First-principles data

Within SevenNet-0 (machine-learned potential), the point defect S_{N} (next to 2 Hf and 4 Ti) in Hf3TiC2N2 (P4mm) (1 out of 8) is found to have a substitution energy of 1.08 eV.

Within r2SCAN, Se substituting for Cl in Na3OCl (Pm-3m) (1 in 8) is found to have a substitution energy of 2.43 eV.

Si substituting for Al in RbKAl2F8 (Cmmm) (1 in 4) was studied in PBEsol, where its substitution energy equals 5.47 eV.

As substituting for Si (next to 6 Co, 1 Ru and 6 Si) in Co3RuSi4 (R3) (1 in 16) was studied in PBEsol, where its substitution energy equals 1.23 eV.

The point defect I_{S} in La4Se3S (Pm-3m) (1 out of 4) was studied in MACE-MPA-0 (machine-learned potential), where its substitution energy equals 1.93 eV.

Within PBE, Sn substituting for Sb (next to 3 B and 1 Ga) in GaBSb2 (R3m) (1 in 14) (remark: doubtful: it includes the strain energy of another functional's geometry) is found to have a substitution energy of -0.09 eV.

The point defect Ga_{Cd} in CdZnTe2 (R3m) (1 out of 7) was studied in PBEsol (remark: doubtful: it includes the strain energy of another functional's geometry), where its substitution energy equals 0.73 eV.

Ta substituting for Ti (site 1 of 2) in MgCdTi2O6 (R3) (1 in 8) was studied in PBE (remark: doubtful: it includes the strain energy of another functional's geometry), where its substitution energy equals 1.49 eV.

Within AM05, the point defect Mo_{W} in TiWAl6 (P4/mmm) (1 out of 4) (remark: doubtful: it includes the strain energy of another functional's geometry) is found to have a substitution energy of -0.65 eV.

Mo substituting for W in 3R-WS2 (R3m) (1 in 16) was studied in r2SCAN+rVV10, where its substitution energy equals -0.25 eV.

Within MACE-MPA-0 (machine-learned potential), Zr substituting for Nb in rhombohedral KNbO3 (R3m) (1 in 7) is found to have a substitution energy of -0.45 eV.

The point defect As_{Te} (next to 3 Ga) in InGaSeTe (P3m1) (1 out of 8) was studied in SevenNet-0+D3(BJ) (machine-learned potential), where its substitution energy equals 0.56 eV.

The point defect Ge_{As} in Al4P2AsSb (Pm) (1 out of 4) was studied in SevenNet-0 (machine-learned potential), where its substitution energy equals 0.99 eV.

The point defect Ni_{Fe} in Co2FeSi (Fm-3m) (1 out of 8) was studied in r2SCAN+rVV10 (remark: doubtful: it includes the strain energy of another functional's geometry), where its substitution energy equals 0.64 eV.

Within PBEsol, the point defect Fe_{Ga} in GaAs (1 out of 27) (remark: doubtful: it includes the strain energy of another functional's geometry) is found to have a substitution energy of 2.00 eV.

C substituting for N in willemite-II Si3N4 (I-43d) (1 in 16) was studied in PBEsol (remark: doubtful: it includes the strain energy of another functional's geometry), where its substitution energy equals 3.42 eV.

Within r2SCAN, the point defect Pb_{Zr} in HfZrN2 (P-1) (1 out of 8) is found to have a substitution energy of 6.83 eV.

Within PBE+D3(BJ), the point defect As_{S} (next to 3 Ta) in TaMoS2Se2 (P3m1) (1 out of 8) is found to have a substitution energy of 2.27 eV.

The point defect Pb_{Hf} in HfSiS (P4/nmm) (-1% biaxial strain in the (001) plane, 1/8 doping) was studied in LAK (remark: doubtful: it includes the strain energy of another functional's geometry), where its substitution energy equals 5.63 eV.

Within PBEsol, the point defect Nb_{W} (site 1 of 3) in W3MoO12 (P4) (1 out of 6) (remark: doubtful) is found to have a substitution energy of 0.37 eV.

Within PBE, vanadium at the Ge position (site 2 of 3) in Ge3Si3N8 (Cc) (1 out of 6) is found to have a substitution energy of -0.79 eV.

Within PBE, the point defect Ta_{Ti} in Pb3ZrTi2O9 (Cmm2) (1 out of 4) is found to have a substitution energy of 1.26 eV.

Within PET-OMat-S (machine-learned potential), the point defect Mo_{W} in δ-WN (P-6m2) (1 out of 18) is found to have a substitution energy of -0.46 eV.

Cl substituting for O in Bi2O2S (I4/mmm) (1 in 10) was studied in PBE (remark: doubtful: it includes the strain energy of another functional's geometry), where its substitution energy equals 2.70 eV.

Within PBEsol, the point defect Si_{Al} in AlTaO4 (Cmmm) (1 out of 4) is found to have a substitution energy of 1.37 eV.

The point defect Bi_{Si} (site 3 of 4) in SnSi4C5 (R3m) (1 out of 16) was studied in vdW-DF-C09 (remark: doubtful: it includes the strain energy of another functional's geometry), where its substitution energy equals 5.56 eV.

The point defect Fe_{Cr} (7-fold site) in Cr5Te8 (C2/m) (1 out of 10) was studied in LDA (remark: doubtful), where its substitution energy equals 0.08 eV.

The point defect As_{Te} (6-fold site) in InSbSeTe2 (R3m) (1 out of 14) was studied in PBE+D3 (remark: doubtful: it includes the strain energy of another functional's geometry), where its substitution energy equals 1.02 eV.

Within r2SCAN, the point defect Ag_{Mg} in MgIn2S4 (I41/amd) (1 out of 4) is found to have a substitution energy of 3.75 eV.

Within PET-OMat-S (machine-learned potential), the point defect Cu_{Si} (14-fold site) in ZrTiGe2Si2 (C2) (1 out of 12) is found to have a substitution energy of 1.09 eV.

The point defect Cl_{Te} (next to 3 In and 3 Sb) in a sheet of InSbTe3 (1 out of 12) was studied in PBE, where its substitution energy equals -0.94 eV.

The point defect As_{Se} in Sb4SeTe5 (P2/m) (1 out of 4) was studied in MACE-MPA-0+D3(BJ) (machine-learned potential), where its substitution energy equals 0.94 eV.